Computed values

Calculations on CoAl3 [P4/mmm] (+2.4% biaxial strain in the (001) plane, other dimensions held) with MEAM (force field) yield a ΔE vs. the undeformed cell of 13.93 meV per atom and a mean biaxial stress (tension positive) of 6.221 GPa.
With PBE, we obtain for CoPd<sub>3</sub>B<sub>2</sub> [No. 42] (lattice parameters set to CoNi<sub>3</sub>B<sub>2</sub> values) a DOS within ~0.2 eV of E<sub>F</sub> of 0.542 states/eV per atom, a spin polarization near the Fermi level of -10.76 % and a maximum site-projected spin moment of 0.256 μB.
Calculations on K<sub>2</sub>CuFeCl<sub>6</sub> [No. 123] with PBE yield a DOS within ~0.2 eV of E<sub>F</sub> of 0.394 states/eV per atom and a spin polarization near the Fermi level of -51.23 %.
With rSCAN, we obtain for InGaBiI [P63mc] (remark: doubtful) a DOS within ~0.2 eV of E<sub>F</sub> of 0.070 states/eV per atom.